Simulation summary

At the RPBE ΔSCF on r2SCAN+rVV10 geometries level, a surface Co atom (bonded to 7 Si, and to Zr of the adsorbate; 0.6 Å below the adsorbate-free surface's top heavy atom; one of 3 alike) beside intact adsorbed Zr(NMe2)4 on clean Si-Co-Si trilayer-terminated CoSi₂(111) (adsorbed at an areal density of 0.91/nm²) (remark: its lab check passed, but had no case like this) shows a Co 2p3/2 binding energy shift relative to the substrate peak of -0.16 eV.
At the PBEsol ΔSCF on r2SCAN+rVV10 geometries level, a surface Co atom (bonded to H and 9 Co, and to Si of the adsorbate; 0.1 Å above the adsorbate-free surface's top heavy atom; one of 3 alike) beside reacted SiH3(NiPr2) (split into C6H15NSi (on Co) and 2 × H (on Co)) on bare Co(0001) (coverage 1.19 per nm²) (remark: its lab check passed, but had no case like this; other products may be lower; about the mean of a spin-split line) shows a Co 2p3/2 binding energy shift relative to the substrate peak of -0.03 eV.
According to r2SCAN ΔSCF on r2SCAN+rVV10 geometries, a Co atom (bonded to 5 C, and to 3 Ir of the surface) of intact adsorbed CoCp2 on bare Ir(111) slab (adsorbed at an areal density of 0.98/nm²) (remark: not checked against measurements; partly dissociated, with a bond stretched by over 18%; less sure for a transition metal in a compound) has a core-level Co 2p3/2 binding-energy shift (relative to Co bonded to 7 C in gaseous CoCp(CO)2, after adding the adsorbate-free surface's work function) of -2.38 eV, an initial-state part of the Co 2p3/2 shift (relative to Co bonded to 7 C in gaseous CoCp(CO)2, after adding the adsorbate-free surface's work function) of 0.85 eV and a final-state (screening) part of the Co 2p3/2 shift (relative to Co bonded to 7 C in gaseous CoCp(CO)2, after adding the adsorbate-free surface's work function) of -3.23 eV.